| Formula | Symmetry | Functional | Result |
|---|---|---|---|
| Sc3Ni3AlSi2 | P-62m, No. 189 | r2SCAN | V/N 15.0 Å³/atom |
| Ra2OSe | P4/nmm, No. 129 | r2SCAN | formation energy -2.36 eV atom⁻¹ |